DFT results

[r2SCAN meta-GGA] Mg3MnNi8 (R3m) (remark: the magnetic order is undecided): magnetic moment = 0.62 μ_B/atom
[HSEsol] orthorhombic CdAsP (Pna2_1, no. 33): magnetic moment = 0.00 μ_B/atom
[r2SCAN+rVV10] orthorhombic PN2H (phospham) (P2_12_12_1, no. 19): magnetic moment = 0.00 μ_B/atom
[r2SCAN meta-GGA] orthorhombic CoPt3O6 (Cmmm, no. 65): magnetic moment = 0.00 μ_B/atom
[r2SCAN meta-GGA] cubic Fe3Ge (Pm-3m, no. 221): magnetic moment = 1.95 μ_B/atom [measured: saturation moment per atom = 1.65 μB (cubic L1_2 (ε1), 0 K)]
[r2SCAN meta-GGA] rhombohedral Al2S3 (aluminium sulfide) (R-3c, no. 167): magnetic moment = 0.00 μ_B/atom
[r2SCAN meta-GGA] rhombohedral Ba2YBiO6 (R-3, no. 148): magnetic moment = 0.00 μ_B/atom
[r2SCAN meta-GGA] V4O7 (P-1): magnetic moment = 0.55 μ_B/atom
[r2SCAN+rVV10] hexagonal LaCuSi (P6_3/mmc, no. 194): magnetic moment = 0.00 μ_B/atom
[r2SCAN meta-GGA] tetragonal SrCdZn2O4 (I-42m, no. 121): magnetic moment = 0.00 μ_B/atom
[HSE06 hybrid DFT] monoclinic Ca2Sn3O8 (C2/m, no. 12): magnetic moment = 0.00 μ_B/atom
[r2SCAN meta-GGA] orthorhombic Ag2HgGeSeS3 (Pmn2_1, no. 31): magnetic moment = 0.00 μ_B/atom
[r2SCAN+rVV10] rhombohedral Sr3Pd2 (R-3, no. 148): magnetic moment = 0.00 μ_B/atom
[r2SCAN meta-GGA] tetragonal PtAu3Ga2 (P4/mmm, no. 123): magnetic moment = 0.00 μ_B/atom
[r2SCAN meta-GGA] orthorhombic Ca2Pt8Si (Amm2, no. 38): magnetic moment = 0.00 μ_B/atom
[optB86b-vdW] RuRh4 (R-3m): magnetic moment = 0.00 μ_B/atom